| compound | symmetry | system | method | remark | result |
|---|---|---|---|---|---|
| SiH3Cl adsorbed on the Cp-precovered, Ni/Si-terminated NiSi(111) surface (1.9 Cp/nm²) | - | lateral cell area: 1.54 nm² | rev-vdW-DF2 | an adsorbed state may be short-lived | maximum Si–H bond distance in the adsorbate 1.50 Å; Si–Cl bond length in the adsorbate 2.10 Å |
| gaseous MoCpCl | - | name: chloro(cyclopentadienyl)molybdenum | r2SCAN-D4//ωB97X-D3(BJ) | the singlet is spin-contaminated, so the true gap is probably about twice this | singlet–triplet electronic energy gap (ES − ET) 0.25 eV |
| fluorine interstitial defect in a-In-Ga-O, In/Ga = 3/1 | - | fluoride site at q = -1, bond lengths F–In 2.13 and 2.22 Å, F–Ga 2.33 Å, EF at the CBM, relative to ½F2 | HISS | a learned potential made the glass; not checked against measurements; one site in one model | formation energy of the defect in the -1 charge state -3.45 eV |
| an interstitial H2 molecule in amorphous In-Ga-Zn oxide (In:Ga:Zn = 3:2:1) | - | mean over sites beside voids | DD-PBE0 + transition-state theory with r2SCAN prefactors | a learned potential made the glass; not checked against measurements | log10 hop frequency per second over the lowest barrier taking H2 to one H bonded to a metal plus a hydroxyl, charge 0, 100 °C 5.3; log10 hop frequency per second over the lowest barrier taking H2 to one H bonded to a metal plus a hydroxyl, charge 0, 250 °C 7.3; log10 hop frequency per second over the lowest barrier taking H2 to one H bonded to a metal plus a hydroxyl, charge 0, 400 °C 8.3 |
| hydroxylated α-Al2O3(0001), with 15.3 bridging OH per nm² | - | reaction O-SiMe3* + NH3 → O-H* + SiMe3(NH2) (inhibitor's displacement; following O-H* + SiMe3(NMe2) → O-SiMe3* + HNMe2; the grafted Si is bonded to one O of the surface), 1.37 nm² cell | transition-state theory on r2SCAN+rVV10 | not checked against measurements | log10 k (s⁻¹) for barrier crossing from the adsorbed state, 300 °C -8.2; log10 k (s⁻¹) for barrier crossing from the adsorbed state, 400 °C -5.3 |
| SiHOH* dissociation to OH* + SiH* on Si-terminated MoSi2(112) (tetragonal phase) | - | - | RPBE//rev-vdW-DF2 | - | activation energy (Ea) relative to the adsorbed reactant state 0.40 eV |
| SiFI2* ⟶ SiI2* + F* dissociation on the mixed Ru/Si-terminated (110) facet of RuSi (CsCl type) | - | - | RPBE//rev-vdW-DF2 | - | activation energy (Ea) relative to the adsorbed reactant state 1.18 eV |
| decomposition of surface-bound SiH3 to surface-bound SiH2 and hydrogen adatom on Ir(111) | - | - | r2SCAN+rVV10//rev-vdW-DF2 | the same calculation in rev-vdW-DF2 missed its lab check; no saddle was found on the path | energy of the highest point on the proposed path relative to the adsorbed reactant 0.00 eV |
| the reaction CCCHCHCCHO* + O* → CCCHCHCCO* + OH* on Mo(111) | - | - | rev-vdW-DF2 | not checked against measurements | reaction energy at infinite separation of the adsorbed species 0.05 eV |
| hydroxylated (101) surface of α-cristobalite SiO2, 4.9 OH nm⁻², all single silanols | - | reaction O-Hf(C5H5)(NMe2)2* + O3 → O-Hf(C5H5)(NMe2)(NMeCH2-OOOH)* (oxidant's insertion; following O-H* + HfCp(NMe2)3 → O-Hf(C5H5)(NMe2)2* + HNMe2; the grafted Hf is bonded to one O of the surface), lateral cell area of 1.63 nm² | rev-vdW-DF2//r2SCAN+rVV10 | not checked against measurements | product energy referenced to the separated reactants -2.40 eV |
| interstitial H in amorphous In-Ga-Zn oxide (In:Ga:Zn = 1:1:4) | - | mean over O sites bonded to 2 In + 1 Zn | r2SCAN | a learned potential made the glass; not checked against measurements | energy relative to the average O site, charge +1 -0.26 eV |
| InGaZnO4 (amorphous) | - | Ga atom (bonded to 5 O at 1.88 to 2.00 Å), pristine, quenched model 3 | r2SCAN | such values missed their lab check; a learned potential made the glass | ⁷¹Ga quadrupolar coupling constant C_Q -7.1 MHz; quadrupolar asymmetry 0.41 |
| gaseous SeMe(vinyl) | - | name: methyl(vinyl)selenium | ωB97M-V//ωB97X-D3(BJ) | - | E(cation//cation) − E(cation//neutral) -0.11 eV |
| Ru (elemental ruthenium) | P6_3/mmc | shear plane (0001), shear direction [1-100], remaining stresses zero | PBEsol | - | shear stress (true) at 17.5% applied shear strain 10.1 GPa |
| Dy2O3 | Ia-3 | Ga on Dy's site, on the 8a site with 6 O neighbours at a mean 2.28 Å | DD-RSH-CAM | - | nearest-neighbour distance dNN of Ga (neighbour: O), charge +2 1.88 Å; distance of the Ga atom from the lattice site, charge +2 0.38 Å; nearest-neighbour distance dNN of Ga (neighbour: O), charge 0 2.06 Å; distance of the Ga atom from the lattice site, charge 0 0.01 Å |
| wurtzite Al0.67Sc0.33N(0001) film sandwiched between Ta-terminated TaC(111) electrodes under short-circuit conditions | - | 8 cation layers thick, ordered alloy with zigzag minority-cation chains, rocksalt TaC strained to match the film, abrupt interfaces, single domain, layers numbered from the interface the polarization points away from | r2SCAN+rVV10 | not checked against measurements | plane-resolved DOS at E = EF in cation plane no. 7 0.011 per eV per cation; plane-resolved DOS at E = EF in cation plane no. 8 0.028 per eV per cation |
| free-standing (100) slab of monoclinic (P21/c) ZrO2 with 6 cation layers | - | H2O coverage of 1 per 28 Å² on each side | one-shot HSE06 on r2SCAN+rVV10 orbitals and geometries | the same calculation in r2SCAN+rVV10 missed its lab check | surface energy per unit area (mean of both faces, relative to the crystal and free H2O at 0 K) 0.70 J/m^2; reaction energy per H2O taken up by the bare film (negative if exothermic) -1.594 eV |
| CH3C(CH2)N(ads) → CH3CCH2(ads) + N(ads) on Al-terminated θ-phase CuAl2(001) | - | - | r2SCAN+rVV10//rev-vdW-DF2 | not checked against measurements | reaction energy at infinite separation of the adsorbed species -0.37 eV |
| Si(100)-(2×1):Cl with Cl–Si–Si–Cl dimers | - | surface Si atom (bonded to 4 Si and Cl; 2.9 Å below the adsorbate-free surface's top heavy atom) beside intact adsorbed 1,3-dimethylimidazol-2-ylidene, adsorbate coverage of 0.85 per nm² | r2SCAN ΔSCF on r2SCAN+rVV10 geometries | a bond of the surface opens | silicon 2p3/2 ionisation energy referred to the adsorbate-free surface's vacuum level after calibration against a single measured line 105.30 eV; Si 2p3/2 binding energy shift relative to the substrate peak 0.37 eV; Si 2p3/2 BE shift from the substrate line (initial-state part only) 0.36 eV; final-state contribution to the Si 2p3/2 core-level shift relative to the substrate peak 0.01 eV |
| monoclinic (P21/c) HfO2 with Ti on 6.25% of the cation sites | - | clamped to the polar phase's (111) plane at -1% biaxial strain, in its own lowest orientation, one quasi-random Hf30Ti2O64 cell | HSE06 on r2SCAN+rVV10 geometries | not checked against measurements; the monoclinic phase is strongly distorted | relative energy with respect to the ferroelectric Pca2_1 film -23.3 meV per formula unit |
| (10-10) surface of AlN with one NH2 group on each outermost aluminum atom and one hydrogen atom on each outermost nitrogen atom | - | reaction N-AlMe(OiPr)* + NH2 → N-Al(OiPr)(CH2)* + NH3 (hydrogen abstraction by a radical; following N-H* + AlMe2(OiPr) → N-AlMe(OiPr)* + CH4; the grafted Al is bonded to one N and one NH2 of the surface), lateral cell size 0.93 nm² | transition-state theory on RPBE//r2SCAN+rVV10 | not checked against measurements | log10 of the barrier-crossing rate in s⁻¹ per vacant site from the gas phase at 100 °C and 1 Torr 1.2; log10 of the barrier-crossing rate in s⁻¹ per vacant site from the gas phase at 200 °C and 1 Torr 1.6; log10 of the barrier-crossing rate in s⁻¹ per vacant site from the gas phase at 300 °C and 1 Torr 1.9; log10 of the barrier-crossing rate in s⁻¹ per vacant site from the gas phase at 400 °C and 1 Torr 2.2 |
| oxygen vacancy near the a-SiO2/a-InGaZnO4 interface (model 2) | - | a-InGaZnO4 side, 3.2 Å from interface 1, local coordination 2 Ga + 1 Zn, Fermi level at the valence band maximum of a-InGaZnO4, O2 molecule reference | r2SCAN | one site in one model; not converged with the cell's size; not checked against measurements | formation energy, charge state +1 3.12 eV; formation energy, charge state 0 4.23 eV |
| clean Cu(111) surface | - | C atom (in C2H5; bonded to 3 H and C) of reacted ZnEt2 (split into C2H5Zn (on Cu) and C2H5 (on Cu)), adsorbate coverage of 0.67 per nm² | r2SCAN+rVV10 | other products may be lower | distance from C to its nearest bonded H neighbour 1.09 Å; longest C–H bond length 1.10 Å; bond distance R(C–C) 1.54 Å; z coordinate relative to the highest non-hydrogen atom of the slab without adsorbate 2.8 Å |
| WI2 (tungsten(II) iodide) | Cmce | - | rev-vdW-DF2 | on a k-mesh that can miss the band edges | calculated bandgap 1.97 eV |